Calculated properties

Crystal	Space group	System	Functional	Remark	log10 of the sulfur solubility (atoms per host atom) at 100 °C	log10 of the sulfur solubility (atoms per host atom) at 400 °C	log10 of the sulfur solubility (atoms per host atom) at 800 °C
Ta (tantalum metal)	Im$\bar{3}$m	S bound to a monovacancy, vacancies in thermal equilibrium, H$_{2}$S and H$_{2}$ partial pressures of 1 bar each, neglecting compound formation	RPBE on rescaled r2SCAN geometries	not checked against measurements	-9.5	-5.9	-4.1